First-principles data

amorphous SiO2 slab bearing 4.1 OH per square nanometer of surface, band of the bend of OH bonded to Si (mixed with the motion of the slab's own bonds; antisymmetric Si-O stretch of OH bonded to Si; the 2nd highest in wavenumber of 4 such; 2 modes per cell), supercell cross-section 1.5 nm²
functional: r²SCAN+rVV10
remark: not checked against measurements; one small patch, and a learned potential made the glass
infrared band strength per cell for out-of-plane polarisation: 8.5 km/mol

Ge(100)-(2×1), with one OH and one H on each dimer, and every OH on the same side of the row, band of the antisymmetric C-H stretch of CH3 bonded to Si (6 modes per cell) at the reacting site after the step O-H* + SiMe3(NMe2) → O-SiMe3* + HNMe2, 1.3 nm² cell
functional: rev-vdW-DF2
remark: not checked against measurements; the product may have lower forms
infrared band strength per cell for out-of-plane polarisation: 15 km/mol

adsorbate-free α-Al2O3(0001), band of the antisymmetric N-C stretch of CH3 bonded to N (mixed with the skeletal bend at Al bonded to N and three O; one mode per cell) at the reacting site after the step SiMe3(NMe2) → SiMe3* + NMe2*, supercell cross-section 1.4 nm²
functional: PBEsol
remark: not checked against measurements; the product may have lower forms
infrared band strength per cell for out-of-plane polarisation: 0.7 km/mol

hydroxylated m-HfO2(-111) with 2.3 terminal and 2.3 bridging OH groups per nm², band of the rock of CH3 bonded to Si (mixed with the antisymmetric Si-C stretch of CH3 bonded to Si; the 3rd highest in wavenumber of 3 such; 3 modes per cell) at the reacting site after the step O-H* + SiMe3Cl → O-SiMe3* + HCl, supercell cross-section 1.3 nm²
functional: PBEsol
remark: not checked against measurements; the product may have lower forms
infrared band strength per cell for out-of-plane polarisation: 0.1 km/mol

clean Si(001)-2×1, band of the symmetric Si-H stretch of SiH2 bonded to C and Ge (one mode per cell) at the reacting site after the step SiH3CH3(g) → SiH2CH3* + H* (at neighbouring atoms of two dimers in one row (bare Ge and bare Ge)), 2.4 nm² cell
functional: PBEsol
remark: not checked against measurements; the product may have lower forms; rough, from few k-points
integrated IR absorption intensity per cell, summed over both in-plane polarisations: 21 km/mol

hydroxylated MgO(111), with 13.1 bridging OH per nm², band of the Hf-O stretch of O bonded to Hf and three Mg (mixed with the skeletal bend at Mg bonded to six O; bend of OH bonded to three Mg; one mode per cell) at the reacting site after the step O-H* + HfCl4 → O-HfCl3* + HCl, 0.9 nm² cell
functional: PBEsol
remark: not checked against measurements; the product may have lower forms; rough, from few k-points
integrated IR absorption intensity per cell, summed over both in-plane polarisations: 450 km/mol

(0001)-oriented β-Si3N4 with 6.0 NH2 and 6.0 NH surface species per nm², band of the scissor of CH2 bonded to two C (one mode per cell) at the reacting site after the step N-H* + Si(nPr)Cl3 → N-Si(nPr)Cl2* + HCl, supercell cross-section 1.5 nm²
functional: rev-vdW-DF2
remark: not checked against measurements; the product may have lower forms
infrared band strength per cell for out-of-plane polarisation: 0.4 km/mol

uncovered (0001) face of ruthenium, band of the symmetric Ru-N stretch of NH2 bonded to two Ru (mixed with the skeletal bend at Ru bonded to N and 9 Ru; one mode per cell) at the reacting site after the step NH3 → NH2* + H* (NH3 dissociates at a bond to H), supercell cross-section 1.0 nm²
functional: rev-vdW-DF2
remark: not checked against measurements; the product may have lower forms
infrared band strength per cell for out-of-plane polarisation: 0.4 km/mol

hydroxylated monoclinic ZrO2(-111) (bridging OH density 4.5 nm⁻²), band of the antisymmetric C-H stretch of CH3 bonded to Si (6 modes per cell) at the reacting site after the step O-H* + SiMe3(NMe2) → O-SiMe3* + HNMe2, supercell cross-section 1.3 nm²
functional: PBEsol
remark: not checked against measurements; the product may have lower forms; rough, from few k-points
integrated IR absorption intensity per cell, summed over both in-plane polarisations: 16 km/mol

AlN(10-10) slab with a single H adsorbed on every top-layer N and a single NH2 on every top-layer Al, band of the antisymmetric C-H stretch of CH3 bonded to N (the higher in wavenumber of 2 such; 2 modes per cell) at the reacting site after the step N-H* + Hf(NEtMe)4 → N-Hf(NEtMe)3* + HNEtMe, supercell cross-section 0.9 nm²
functional: PBEsol
remark: not checked against measurements; the product may have lower forms
infrared band strength per cell for out-of-plane polarisation: 1.8 km/mol

bare Cu(111), band of the skeletal bend at CH bonded to two C (mixed with the skeletal bend at CH bonded to two C and Cu; skeletal bend at C bonded to two C and N; the highest in wavenumber of 5 such; one mode per cell) at the reacting site after the step aniline → NHPh* + H* (aniline dissociates at a bond to H), 0.9 nm² cell
functional: rev-vdW-DF2
remark: not checked against measurements; the product may have lower forms
infrared band strength per cell for out-of-plane polarisation: 0.1 km/mol